Computed values

With HSE06 ΔSCF on r²SCAN+rVV10 geometries, we obtain for a C atom (in C9H24N3O3Zr; bonded to H, N, C and O) of the adsorbed product of the step O-Zr(NEtMe)3* + O3 → O-Zr(NEtMe)2(NMeCHMe-OOOH)* (earlier: Zr(NEtMe)4 binds at O-H and loses NEtMe as HNEtMe) on α-cristobalite SiO2(101) with 4.9 single silanols per nm² (coverage 0.61 per nm²) (remark: not checked against measurements; the product may have lower forms) a core-level C 1s binding-energy shift (relative to C bonded to 2 H, N and C in gaseous Zr(NEtMe)4) of 1.42 eV.

With PBEsol, we obtain for Ta migration by the interstitial mechanism in cubic BAs (space group F-43m) (path: the lowest for long-range travel, charge 0) (remark: not checked against measurements) a migration barrier of 3.15 eV.